DFT results

formula; system; functional; remark; adsorption energy before reaction (negative if bound) [eV]; reaction energy (from the separated reactants to the separated products) [eV]
Si(111) with every top Si atom bearing a single H; etch step (*Si)GeCl3 + Cl(g) → *Si• + GeCl4(g) (Cl• breaking the last Ge-Si back bond, from the Ge side), surface area of 1.15 nm² per cell; HSE06-D3(BJ)//r2SCAN+rVV10 with a CCSD(T) cluster correction; "not checked against measurements; without the halogen atom's spin-orbit coupling"; -0.08; -0.63